First-principles data

According to DFT-HSE06, an O vacancy with added 2 H near the interface of orthorhombic Hf0.5Zr0.5O2(100) on amorphous SiO2 (0.7 Å into the orthorhombic Hf0.5Zr0.5O2 from interface 1) (remark: one site in one model; the passivant doesn't stay bonded at the defect; its depth differs with its charge; not checked against measurements) has a binding energy (positive if bound) relative to 2 separate atoms of interstitial H 6.2 Å into the orthorhombic Hf0.5Zr0.5O2 (Fermi level at the VBM of orthorhombic Hf0.5Zr0.5O2) of 0.39 eV.